DFT results

the gas-phase reaction Ni(dmap)2 + NH3 → Ni(NH2)(dmap) + Hdmap, dmap: 1-dimethylamino-2-propoxo
functional: ωB97M-V//PBE0-D3(BJ)
remark: not checked against measurements; unsure, as CCSD(T) disagrees; a ground state's spin is unsure
molar enthalpy of reaction, Δ_rH_m, at 298 K: 116.0 kJ mol⁻¹
reaction Gibbs energy, ΔrG, at T = 298 K and p = 1 bar: 89 kJ mol⁻¹
reaction Gibbs energy, ΔrG, at T = 500 K and p = 1 bar: 70 kJ mol⁻¹
reaction Gibbs energy, ΔrG, at T = 700 K and p = 1 bar: 51 kJ mol⁻¹

ligand-exchange pathway from MoOCl3 + BH3 to MoH(O)Cl2 + BH2Cl in the gas phase
functional: CCSD(T)//ωB97X-D3(BJ)
remark: not checked against measurements
H(products) − H(reactants) at 298 K: -13.6 kJ mol⁻¹

gas-phase reaction Ni(tmeda)Cl2 → Ni(tmeda)Cl + Cl, tmeda: tetramethylethylenediamine
functional: ωB97M-V//PBE0-D3(BJ)
remark: not checked against measurements
298 K enthalpy of reaction: 360.5 kJ mol⁻¹

gas-phase reaction BH2(nPr) → BH3 + propene
functional: CCSD(T)//PBE0-D3(BJ)
remark: not checked against measurements
molar enthalpy of reaction, Δ_rH_m, at 298 K: 123.7 kJ mol⁻¹

the gas-phase reaction Ir(EtCp)(CO)2 + H2 → IrH(CO)2 + EtCpH
functional: ωB97M(2)//PBE0-D3(BJ)
remark: not checked against measurements
molar enthalpy of reaction, Δ_rH_m, at 298 K: 239.7 kJ mol⁻¹

gas-phase reaction Y(NEt2)3 + H2O → Y(NEt2)2(OH) + HNEt2
functional: r2SCAN-D4//PBE0-D3(BJ)
remark: not checked against measurements
molar enthalpy of reaction, Δ_rH_m, at 298 K: -65.4 kJ mol⁻¹

oxidative addition reaction Pt(CH3)2(CO) + Si2H6 → Pt(SiH3)2(CH3)2(CO) in the gas phase
functional: PW6B95-D3(BJ)//ωB97X-D3(BJ)
remark: the same calculation in ωB97M-V missed its lab check on transition metals' reaction enthalpies; a species has a lower, rearranged form; the bond is only partly broken in the product
H(products) − H(reactants) at 298 K: -104.0 kJ mol⁻¹

gas-phase reaction Zn(OiPr)2 + H2O → Zn(OH)(OiPr) + iPrOH
functional: ωB97M-V//PBE0-D3(BJ)
remark: not checked against measurements
molar enthalpy of reaction, Δ_rH_m, at 298 K: 0.3 kJ mol⁻¹
reaction Gibbs energy, ΔrG, at T = 298 K and p = 1 bar: -12 kJ mol⁻¹
reaction Gibbs energy, ΔrG, at T = 500 K and p = 1 bar: -23 kJ mol⁻¹
reaction Gibbs energy, ΔrG, at T = 700 K and p = 1 bar: -34 kJ mol⁻¹